First-principles data

* Ga5P2As3 (R3m): DFT (PBEsol) (remark: without LO-TO splitting) top optical phonon 367 cm-1
* RuPtAgAl3 (Amm2): DFT (PBEsol) (remark: without LO-TO splitting) top optical phonon 373 cm-1